First-principles data

Crystal; Symmetry; Theory; Result
CrCoNi6; Amm2; DFT (r2SCAN); "magnetisation 0.27 T; spin polarisation at Fermi level -73 %"
RbK3O2; P-4m2; DFT (r2SCAN); "mean Bader charge (Rb) 0.74 e; mean Bader charge (K) 0.77 e; mean Bader charge (O) -1.53 e"
InGeAsS; P3m1; r²SCAN+rVV10; "bulk over shear modulus 1.58; longitudinal sound speed 3.51 km/s; transverse sound speed 2.06 km/s; mean sound speed 2.28 km/s; Debye temperature 232 K; minimum lattice thermal conductivity 0.49 W/(m K)"
Cs2NpI4Cl2; C2/m; r²SCAN+rVV10 shifted to the HSE06 gap; "refractive index at long wavelengths 1.94; electronic permittivity 3.75; refractive index at 589 nm 2.03; birefringence at long wavelengths 0.112; birefringence at 589 nm 0.169; onset of direct absorption at 1 per μm 2.58 eV"
KGaSiO4; P31c; DFT (r2SCAN); computed band gap 4.68 eV
ScZr2SnC; P4/mmm; DFT (r2SCAN); "plasma frequency 3.59 eV; rms Fermi velocity 3.94 ×10⁵ m/s; resistivity times mean free path 15.8 ×10⁻¹⁶ Ω m²; lowest plasma frequency 3.48 eV; highest plasma frequency 3.80 eV; resistivity times mean free path along best axis 13.8 ×10⁻¹⁶ Ω m²"
Ba2Pt5Au12; R-3m; DFT (r2SCAN); "mean Bader charge (Ba) 1.41 e; mean Bader charge (Pt) -0.19 e; mean Bader charge (Au) -0.15 e"
Ti2IrAu; P4/mmm; DFT (r2SCAN); "absorption of a small sphere in water (400 to 700 nm) 14 μm²/μm³; absorption of a small sphere in water (700 to 1350 nm) 5.5 μm²/μm³"
LaCoRhSn2; P4/nmm; DFT (r2SCAN); states at the Fermi level 0.52 per eV per atom
BiAm3Sn4O14; R-3m; DFT (r2SCAN); "electron mass (in the ab plane) 10 m_e; electron mass (along c) 4.1 m_e"
antifluorite potassium selenide; Fm-3m; r²SCAN+rVV10 shifted to the HSE06 gap; "onset of direct absorption at 10 per μm 3.79 eV; direct absorption at 589 nm 0.00 per μm; efficiency of an ideal solar cell 0.5 μm thick by direct absorption 2.6 %"
Ba4GeSb; C2/c; DFT (r2SCAN); states at the Fermi level 0.47 per eV per atom